gas-phase dissociative ionization e⁻ + Zr(MeCp)(OMe) → Zr(MeCp)⁺ + OCH3 + 2 e⁻ / B2GP-PLYP-D3(BJ)//ωB97X-D3(BJ) (remark: not checked against measurements) / E<sub>th</sub> (thermochemical, 0 K): 10.63 eV
gas-phase electron-impact dissociative ionization AlClBr + e⁻ → Cl⁺ + AlBr + 2e⁻ / ωB97M-V//ωB97X-D3(BJ) (remark: not checked against measurements) / E<sub>th</sub> (thermochemical, 0 K): 15.86 eV
gas-phase EI fragmentation SiFClI2 + e⁻ → [SiFI2]⁺ + Cl + 2e⁻ / CCSD(T)//ωB97X-D3(BJ) (remark: not checked against measurements) / E<sub>th</sub> (thermochemical, 0 K): 12.04 eV
ion-pair production in the gas phase (e + SeO<sub>2</sub>(OH) → SeO<sub>2</sub>⁺ + OH⁻ + e) / B2GP-PLYP-D3(BJ)//ωB97X-D3(BJ) (remark: not checked against measurements) / E<sub>th</sub> (thermochemical, 0 K): 10.92 eV
the gas-phase dissociative ionization e⁻ + Si(OEt)4 → Si(OEt)3 + OEt⁺ (rearranged) + 2 e⁻ / PBE0-D3(BJ)//ωB97X-D3(BJ) (remark: not checked against measurements) / E<sub>th</sub> (thermochemical, 0 K): 11.42 eV
gas-phase dissociative electron attachment e⁻ + Rh(C5Me5)(CO) → Rh(C5Me5)⁻ + CO / B2GP-PLYP-D3(BJ)//ωB97X-D3(BJ) (remark: not checked against measurements; a ground state's spin is unsure) / E<sub>th</sub> (thermochemical, 0 K): 1.96 eV
Cl⁺ fragment ion production via e⁻ + RuCl3(NH2) → RuCl2(NH2) + Cl⁺ + 2e⁻ in the gas phase / CCSD(T)//ωB97X-D3(BJ) (remark: not checked against measurements; some of this molecule's thresholds have a large triples correction) / E<sub>th</sub> (thermochemical, 0 K): 15.58 eV
gas-phase dissociative ionization e⁻ + HfCl3(SMe) → HfCl2(SMe) + Cl⁺ + 2 e⁻ / B2GP-PLYP-D3(BJ)//ωB97X-D3(BJ) (remark: not checked against measurements) / E<sub>th</sub> (thermochemical, 0 K): 18.25 eV